crystal, case, functional, remark, result
amorphous HfO2 with 6.7 OH per nm², "diethylzinc adsorbed, 1.19 nm² cell", optB88-vdW//r2SCAN+rVV10, not checked against measurements; one patch of a glass that a learned potential made, "molecular E_ads, negative for exothermic adsorption -1.00 eV"
bare TiN(100), "reaction MoCl5 → MoCl4* + Cl* at a full inhibitor layer of p-toluidine (bound by toluidine → C7H8N* + ½ H2; 5.6 per nm²), less one molecule per cell,, 1.78 nm² cell", r2SCAN+rVV10, not checked against measurements, energy of the adsorbed products relative to the separated reactants -0.18 eV